Simulation summary

| crystal | symmetry | method | result |
|---|---|---|---|
| CoGaCrO4 | P4122 | r2SCAN+U | Co atomic magnetic moment μ(Co) 2.51 μB; Cr atomic magnetic moment μ(Cr) -2.45 μB |
| Mn3PSe8 | R-3m | r2SCAN+rVV10 | K/μ 1.63; longitudinal elastic wave velocity (vl) 3.56 km s⁻¹; shear wave velocity 2.07 km s⁻¹; mean sound velocity vm 2.29 km s⁻¹; Debye temperature θD 246 K; minimal lattice thermal conductivity (k_min) 0.55 W m-1 K-1 |